## Ir in #225, self-supporting film (orientation (111), thickness 1.78 nm), 8 atomic layers, with 7.8 F atoms/nm² adsorbed in an ordered layer on the top face, 300 K, current along [10-1]
PBEsol on rescaled r²SCAN geometries results
remark: not checked against measurements
ballistic conductance per width (Fermi level shifted by -0.2 eV): 34.5 G₀/nm
ballistic conductance per width (Fermi level shifted by -0.1 eV): 33.6 G₀/nm
ballistic conductance per width (Fermi level shifted by +0.1 eV): 32.5 G₀/nm
ballistic conductance per width (Fermi level shifted by +0.2 eV): 33.1 G₀/nm

## Ni-Al compound NiAl in #221, self-supporting film (orientation (110), thickness 1.21 nm), 6 atomic layers, with 8.6 Cl atoms/nm² adsorbed in an ordered layer on the top face, 300 K, current along [1-10]
RPBE on rescaled r²SCAN geometries results
remark: not checked against measurements; the adsorbed atoms are so close that they probably repel and overlap
ballistic conductance per width: 10.8 G₀/nm
ballistic conductance per cross-sectional area: 0.676 ×10¹⁵ S/m²
ratio to the bulk's ballistic conductance per area: 0.678
ratio to the bulk's conductivity (at the same constant relaxation time): 0.488
ratio to the clean film's ballistic conductance (along the same crystal direction): 0.776

## Mo3Al in Pm-3n, free-standing 0.93 nm thick (100) film, 7 atomic layers, both faces Al/Mo-terminated, 300 K, current along the less conductive in-plane <100> axis
PBEsol on rescaled r²SCAN geometries results
remark: not checked against measurements
ballistic conductance per width (Fermi level shifted by -0.2 eV): 8.11 G₀/nm
ballistic conductance per width (Fermi level shifted by -0.1 eV): 7.77 G₀/nm
ballistic conductance per width (Fermi level shifted by +0.1 eV): 6.79 G₀/nm
ballistic conductance per width (Fermi level shifted by +0.2 eV): 7.30 G₀/nm

## W in #229, self-supporting film (orientation (110), thickness 0.22 nm), 1 atomic layer, 300 K, current along [1-1-1]
PBEsol on rescaled r²SCAN geometries results
remark: not checked against measurements
ballistic conductance per width (Fermi level shifted by -0.2 eV): 9.10 G₀/nm
ballistic conductance per width (Fermi level shifted by -0.1 eV): 9.48 G₀/nm
ballistic conductance per width (Fermi level shifted by +0.1 eV): 9.32 G₀/nm
ballistic conductance per width (Fermi level shifted by +0.2 eV): 9.40 G₀/nm

## molybdenum silicide (MoSi$_{2}$) in #139, self-supporting film (orientation (001), thickness 1.17 nm), 9 atomic layers, both faces Si-terminated and cut 1.29 Å above the next Mo layer, 300 K, current along [010]
PBEsol on rescaled r²SCAN geometries results
remark: not checked against measurements
ballistic conductance per width: 3.82 G₀/nm
ballistic conductance per cross-sectional area: 0.253 ×10¹⁵ S/m²
ratio to the bulk's ballistic conductance per area: 2.15
ratio to the bulk's conductivity (at the same constant relaxation time): 1.87

## Cu in #225, self-supporting film (orientation (111), thickness 0.62 nm), 3 atomic layers, with 9 Cl atoms/nm² adsorbed in an ordered layer on the top face, 300 K, current along [10-1]
PBEsol on rescaled r²SCAN geometries results
remark: not checked against measurements; the adsorbed atoms are so close that they probably repel and overlap
ballistic conductance per width: 7.05 G₀/nm
ballistic conductance per cross-sectional area: 0.885 ×10¹⁵ S/m²
ratio to the bulk's ballistic conductance per area: 0.748
ratio to the bulk's conductivity (at the same constant relaxation time): 0.529
ratio to the clean film's ballistic conductance (along the same crystal direction): 0.671

## TiSi in Pnma, free-standing 0.65 nm thick (100) film, 8 atomic layers, both faces Ti-terminated and cut 0.86 Å above the next Si layer, 300 K, current along [001]
RPBE on rescaled r²SCAN geometries results
remark: not checked against measurements; very sensitive to the Fermi level
ballistic conductance per width (Fermi level shifted by -0.2 eV): 4.30 G₀/nm
ballistic conductance per width (Fermi level shifted by -0.1 eV): 1.81 G₀/nm
ballistic conductance per width (Fermi level shifted by +0.1 eV): 3.17 G₀/nm
ballistic conductance per width (Fermi level shifted by +0.2 eV): 5.13 G₀/nm

## Rh in #225, self-supporting film (orientation (111), thickness 0.66 nm), 3 atomic layers, with 8 N atoms/nm² adsorbed in an ordered layer on the top face, 300 K, current along [1-21]
r2SCAN meta-GGA results
remark: not checked against measurements; magnetic here, unlike the bulk, perhaps spuriously; functionals differ widely on its moments; the adsorbed layer is unstable against desorbing as molecules
ballistic conductance per width: 11.6 G₀/nm
ballistic conductance per cross-sectional area: 1.37 ×10¹⁵ S/m²
ratio to the bulk's ballistic conductance per area: 0.593
ratio to the bulk's conductivity (at the same constant relaxation time): 0.376
share of the ballistic conductance in the majority spin channel: 48 %
ratio to the clean film's ballistic conductance (along the same crystal direction): 0.678

## tantalum arsenide (TaAs) in #109, self-supporting film (orientation (100), thickness 0.69 nm), 4 atomic layers, 300 K, current along [010]
r2SCAN meta-GGA results
remark: not checked against measurements; very sensitive to the Fermi level
ballistic conductance per width: 0.915 G₀/nm
ballistic conductance per cross-sectional area: 0.103 ×10¹⁵ S/m²
ratio to the bulk's ballistic conductance per area: 2.52
ratio to the bulk's conductivity (at the same constant relaxation time): 1.00

## NiSi2 in Fm-3m, free-standing 1.71 nm thick (110) film, 9 atomic layers, 300 K, current along [001]
r2SCAN meta-GGA results
remark: not checked against measurements
ballistic conductance per width: 11.4 G₀/nm
ballistic conductance per cross-sectional area: 0.514 ×10¹⁵ S/m²
ratio to the bulk's ballistic conductance per area: 0.984
ratio to the bulk's conductivity (at the same constant relaxation time): 0.828

## cobalt silicide (CoSi) in #198, self-supporting film (orientation (100), thickness 2.41 nm), 44 atomic layers, both faces Co/Si-terminated and cut 0.87 Å above the next Co/Si layer, 300 K, current along the less conductive in-plane <100> axis
RPBE on rescaled r²SCAN geometries results
remark: not checked against measurements; functionals differ widely on its moments
ballistic conductance per width (Fermi level shifted by -0.2 eV): 7.85 G₀/nm
ballistic conductance per width (Fermi level shifted by -0.1 eV): 5.87 G₀/nm
ballistic conductance per width (Fermi level shifted by +0.1 eV): 5.44 G₀/nm
ballistic conductance per width (Fermi level shifted by +0.2 eV): 5.59 G₀/nm

## Ti-Al compound TiAl in #123, self-supporting film (orientation (111), thickness 0.69 nm), indices of the four-atom cell, 3 atomic layers, 300 K, current along [1-10]
PBEsol on rescaled r²SCAN geometries results
remark: not checked against measurements; functionals differ widely on its moments; another spin state competes
ballistic conductance per width (Fermi level shifted by -0.2 eV): 6.95 G₀/nm
ballistic conductance per width (Fermi level shifted by -0.1 eV): 7.17 G₀/nm
ballistic conductance per width (Fermi level shifted by +0.1 eV): 6.49 G₀/nm
ballistic conductance per width (Fermi level shifted by +0.2 eV): 5.44 G₀/nm

## Cu-Al compound CuAl$_{2}$ in #140, self-supporting film (orientation (100), thickness 0.8 nm), 8 atomic layers, both faces Al-terminated and cut 1.09 Å above the next Al layer, with 3.5 F atoms/nm² adsorbed in an ordered layer on the top face, 300 K, current along [001]
RPBE on rescaled r²SCAN geometries results
remark: not checked against measurements
ballistic conductance per width: 7.83 G₀/nm
ballistic conductance per cross-sectional area: 0.744 ×10¹⁵ S/m²
ratio to the bulk's ballistic conductance per area: 0.659
ratio to the bulk's conductivity (at the same constant relaxation time): 0.524
ratio to the clean film's ballistic conductance (along the same crystal direction): 0.937

## cobalt silicide (CoSi$_{2}$) in #225, self-supporting film (orientation (110), thickness 0.75 nm), 4 atomic layers, with 5 O atoms/nm² adsorbed in an ordered layer on the top face, 300 K, current along [1-10]
r2SCAN meta-GGA results
remark: not checked against measurements
ballistic conductance per width (Fermi level shifted by -0.2 eV): 6.39 G₀/nm
ballistic conductance per width (Fermi level shifted by -0.1 eV): 6.07 G₀/nm
ballistic conductance per width (Fermi level shifted by +0.1 eV): 6.39 G₀/nm
ballistic conductance per width (Fermi level shifted by +0.2 eV): 6.42 G₀/nm

## Co in #194, self-supporting film (orientation (0001), thickness 0.4 nm), 2 atomic layers, 300 K, current along [11-20]
RPBE on rescaled PBEsol geometries results
remark: not checked against measurements
ballistic conductance per width: 6.40 G₀/nm
ballistic conductance per cross-sectional area: 1.22 ×10¹⁵ S/m²
ratio to the bulk's ballistic conductance per area: 1.15
ratio to the bulk's conductivity (at the same constant relaxation time): 1.25
share of the ballistic conductance in the majority spin channel: 46 %

## tungsten silicide (WSi$_{2}$) in #139, self-supporting film (orientation (110), thickness 1.14 nm), 5 atomic layers, 300 K, current along [1-10]
PBEsol + non-self-consistent spin-orbit coupling on rescaled r²SCAN geometries results
remark: not checked against measurements
ballistic conductance per width (Fermi level shifted by -0.2 eV): 6.41 G₀/nm
ballistic conductance per width (Fermi level shifted by -0.1 eV): 6.50 G₀/nm
ballistic conductance per width (Fermi level shifted by +0.1 eV): 6.84 G₀/nm
ballistic conductance per width (Fermi level shifted by +0.2 eV): 7.20 G₀/nm

## Al in #225, self-supporting film (orientation (111), thickness 1.15 nm), 5 atomic layers, 300 K, current along [1-21]
r2SCAN meta-GGA results
remark: not checked against measurements
ballistic conductance per width (Fermi level shifted by -0.2 eV): 21.1 G₀/nm
ballistic conductance per width (Fermi level shifted by -0.1 eV): 21.7 G₀/nm
ballistic conductance per width (Fermi level shifted by +0.1 eV): 21.6 G₀/nm
ballistic conductance per width (Fermi level shifted by +0.2 eV): 21.6 G₀/nm

## tantalum nitride (TaN) in #187, self-supporting film (orientation (10$\bar{1}$0), thickness 0.76 nm), 6 atomic layers, unlike faces with the top one Ta-terminated, 300 K, current along [0001]
PBEsol on rescaled r²SCAN geometries results
remark: not checked against measurements
ballistic conductance per width (Fermi level shifted by -0.2 eV): 3.68 G₀/nm
ballistic conductance per width (Fermi level shifted by -0.1 eV): 3.81 G₀/nm
ballistic conductance per width (Fermi level shifted by +0.1 eV): 4.92 G₀/nm
ballistic conductance per width (Fermi level shifted by +0.2 eV): 5.16 G₀/nm

## titanium nitride (TiN) in #225, self-supporting film (orientation (100), thickness 0.64 nm), 3 atomic layers, with 5.6 H atoms/nm² adsorbed in an ordered layer on the top face, 300 K, current along [001]
PBEsol on rescaled r²SCAN geometries results
remark: not checked against measurements
ballistic conductance per width (Fermi level shifted by -0.2 eV): 7.17 G₀/nm
ballistic conductance per width (Fermi level shifted by -0.1 eV): 7.05 G₀/nm
ballistic conductance per width (Fermi level shifted by +0.1 eV): 7.16 G₀/nm
ballistic conductance per width (Fermi level shifted by +0.2 eV): 8.05 G₀/nm

## CoAl in Pm-3m, free-standing 0.8 nm thick (110) film, 4 atomic layers, with 8.9 O atoms/nm² adsorbed in an ordered layer on the top face, 300 K, current along [1-10]
DFT (PBEsol) results
remark: not checked against measurements
ballistic conductance per width: 3.79 G₀/nm
ballistic conductance per cross-sectional area: 0.368 ×10¹⁵ S/m²
ratio to the bulk's ballistic conductance per area: 0.843
ratio to the bulk's conductivity (at the same constant relaxation time): 0.324
ratio to the clean film's ballistic conductance (along the same crystal direction): 0.657

## Al3Ti in I4/mmm, free-standing 0.23 nm thick (112) film, D022 structure, 1 atomic layer, 300 K, current along [11-1]
r2SCAN meta-GGA results
remark: not checked against measurements; magnetic here, unlike the bulk, perhaps spuriously
ballistic conductance per width (Fermi level shifted by -0.2 eV): 2.56 G₀/nm
ballistic conductance per width (Fermi level shifted by -0.1 eV): 2.66 G₀/nm
ballistic conductance per width (Fermi level shifted by +0.1 eV): 2.67 G₀/nm
ballistic conductance per width (Fermi level shifted by +0.2 eV): 2.43 G₀/nm

## nickel silicide (NiSi) in #62, self-supporting film (orientation (100), thickness 0.77 nm), 12 atomic layers, both faces Si-terminated and cut 0.87 Å above the next Ni layer, with 5.4 H atoms/nm² adsorbed in an ordered layer on the top face, 300 K, current along [010]
RPBE on rescaled r²SCAN geometries results
remark: not checked against measurements
ballistic conductance per width (Fermi level shifted by -0.2 eV): 6.39 G₀/nm
ballistic conductance per width (Fermi level shifted by -0.1 eV): 6.31 G₀/nm
ballistic conductance per width (Fermi level shifted by +0.1 eV): 5.15 G₀/nm
ballistic conductance per width (Fermi level shifted by +0.2 eV): 3.78 G₀/nm

## Al-Sc compound Al$_{3}$Sc in #221, self-supporting film (orientation (100), thickness 0.61 nm), 3 atomic layers, both faces Al-terminated, with 6 F atoms/nm² adsorbed in an ordered layer on the top face, 300 K, current along [011]
r2SCAN meta-GGA results
remark: not checked against measurements
ballistic conductance per width: 4.94 G₀/nm
ballistic conductance per cross-sectional area: 0.624 ×10¹⁵ S/m²
ratio to the bulk's ballistic conductance per area: 1.09
ratio to the bulk's conductivity (at the same constant relaxation time): 0.878
ratio to the clean film's ballistic conductance (along the same crystal direction): 0.909

## tungsten carbide (WC) in #187, self-supporting film (orientation (0001), thickness 1.28 nm), 9 atomic layers, both faces W-terminated, 300 K, current along [11-20]
PBEsol on rescaled r²SCAN geometries results
remark: not checked against measurements
ballistic conductance per width: 6.99 G₀/nm
ballistic conductance per cross-sectional area: 0.426 ×10¹⁵ S/m²
ratio to the bulk's ballistic conductance per area: 1.40
ratio to the bulk's conductivity (at the same constant relaxation time): 1.44

## molybdenum phosphide (MoP) in #187, self-supporting film (orientation (11$\bar{2}$0), thickness 1.13 nm), 7 atomic layers, 300 K, current along [0001]
r2SCAN meta-GGA results
remark: not checked against measurements; magnetic here, unlike the bulk, perhaps spuriously; functionals differ widely on its moments
ballistic conductance per width (Fermi level shifted by -0.2 eV): 7.95 G₀/nm
ballistic conductance per width (Fermi level shifted by -0.1 eV): 6.96 G₀/nm
ballistic conductance per width (Fermi level shifted by +0.1 eV): 7.25 G₀/nm
ballistic conductance per width (Fermi level shifted by +0.2 eV): 8.48 G₀/nm

## titanium silicide (TiSi$_{2}$) in #70, self-supporting film (orientation (111), thickness 0.5 nm), with a the shortest axis and c the longest, 8 atomic layers, both faces Si-terminated and cut 0.28 Å above the next Si layer, 300 K, current along [10-1]
r2SCAN meta-GGA results
remark: not checked against measurements; partly reconstructed from the ideal cut
ballistic conductance per width: 3.30 G₀/nm
ballistic conductance per cross-sectional area: 0.516 ×10¹⁵ S/m²
ratio to the bulk's ballistic conductance per area: 0.886
ratio to the bulk's conductivity (at the same constant relaxation time): 0.602

## platinum silicide (PtSi) in #62, self-supporting film (orientation (001), thickness 0.6 nm), 8 atomic layers, both faces Si-terminated and cut 0.66 Å above the next Pt layer, 300 K, current along [100]
r2SCAN meta-GGA results
remark: not checked against measurements
ballistic conductance per width (Fermi level shifted by -0.2 eV): 3.87 G₀/nm
ballistic conductance per width (Fermi level shifted by -0.1 eV): 3.55 G₀/nm
ballistic conductance per width (Fermi level shifted by +0.1 eV): 3.76 G₀/nm
ballistic conductance per width (Fermi level shifted by +0.2 eV): 3.59 G₀/nm

## Ag in #225, self-supporting film (orientation (100), thickness 3.08 nm), 15 atomic layers, 300 K, current along [011]
PBEsol on rescaled r²SCAN geometries results
remark: not checked against measurements
ballistic conductance per width (Fermi level shifted by -0.2 eV): 34.9 G₀/nm
ballistic conductance per width (Fermi level shifted by -0.1 eV): 35.4 G₀/nm
ballistic conductance per width (Fermi level shifted by +0.1 eV): 35.9 G₀/nm
ballistic conductance per width (Fermi level shifted by +0.2 eV): 36.3 G₀/nm

## Ru in #194, self-supporting film (orientation (11$\bar{2}$0), thickness 0.95 nm), 7 atomic layers, 300 K, current along [1-100]
PBEsol on rescaled r²SCAN geometries results
remark: not checked against measurements; functionals differ widely on its moments
ballistic conductance per width (Fermi level shifted by -0.2 eV): 9.32 G₀/nm
ballistic conductance per width (Fermi level shifted by -0.1 eV): 10.5 G₀/nm
ballistic conductance per width (Fermi level shifted by +0.1 eV): 9.36 G₀/nm
ballistic conductance per width (Fermi level shifted by +0.2 eV): 9.36 G₀/nm

## Mo in #229, self-supporting film (orientation (100), thickness 1.1 nm), 7 atomic layers, with 10.1 N atoms/nm² adsorbed in an ordered layer on the top face, 300 K, current along [001]
r2SCAN meta-GGA results
remark: not checked against measurements; magnetic here, unlike the bulk, perhaps spuriously; another spin state competes
ballistic conductance per width: 11.7 G₀/nm
ballistic conductance per cross-sectional area: 0.822 ×10¹⁵ S/m²
ratio to the bulk's ballistic conductance per area: 0.668
ratio to the bulk's conductivity (at the same constant relaxation time): 0.325
share of the ballistic conductance in the majority spin channel: 58 %

## Ir-Al compound IrAl in #221, self-supporting film (orientation (110), thickness 1.06 nm), 5 atomic layers, with 7.9 Cl atoms/nm² adsorbed in an ordered layer on the top face, 300 K, current along [001]
PBEsol on rescaled r²SCAN geometries results
remark: not checked against measurements; the adsorbed atoms are so close that they probably repel and overlap
ballistic conductance per width (Fermi level shifted by -0.2 eV): 10.1 G₀/nm
ballistic conductance per width (Fermi level shifted by -0.1 eV): 9.66 G₀/nm
ballistic conductance per width (Fermi level shifted by +0.1 eV): 8.66 G₀/nm
ballistic conductance per width (Fermi level shifted by +0.2 eV): 7.57 G₀/nm

## Ru-Al compound RuAl in #221, self-supporting film (orientation (110), thickness 0.63 nm), 3 atomic layers, 300 K, current along [1-10]
PBEsol on rescaled r²SCAN geometries results
remark: not checked against measurements
ballistic conductance per width: 7.43 G₀/nm
ballistic conductance per cross-sectional area: 0.912 ×10¹⁵ S/m²
ratio to the bulk's ballistic conductance per area: 0.666
ratio to the bulk's conductivity (at the same constant relaxation time): 0.498